First-principles data

CoLiS2 [P-3m1], carriers: holes by PBEsol, with HSE06's band energies => acoustic-phonon contribution to the hole resistivity, to the nearest 5% 15 %, valence-band DOS mass m*_DOS based on HSE06 band energies 2.37 m_0
PaLuO4 [P4/mmm] by r2SCAN meta-GGA => r2SCAN high-frequency relative permittivity 5.08
Pt2KPo3 [R-3m] by r²SCAN+rVV10 => average C_abs/V of a small sphere in water (λ = 400–700 nm) 15.2 μm² per μm³
NbWMoRe [F-43m] by rev-vdW-DF2 => volume 16 Å^3/atom
LuSBr [Pmmn] by HSE06+D3 => calculated band gap Eg 3.8 eV
NH4F [P63mc] by the Bethe-Salpeter equation for an X-ray absorption spectrum (on r²SCAN's bands) => X-ray absorption cross section at the first maximum of the nitrogen K edge from the Bethe–Salpeter equation 5.350 Mb
TlC2O2 [C2/m] by r²SCAN+rVV10 => ρ 5.41 g/cm3, energy above the convex hull of competing phases 291 meV per atom, cohesive energy 5.36 eV/atom
InI [Cmcm] by mBJ => calculated TB-mBJ direct–fundamental bandgap difference ΔEg 0.22 eV